[r²SCAN] Mg2CoZn3 (R-3m, No. 166), neutral missing Co atom, 24-atom cell, chemical potentials of the pure elements: energy of formation = 0.73 eV
[rVV10] zinc monoselenide (ZnSe) (R-3m, No. 166): hole effective mass (harmonic mean over directions) = 0.320 m0; vs observed: ZnSe (F-43m): hole mass = 0.6 m_e (density-of-states)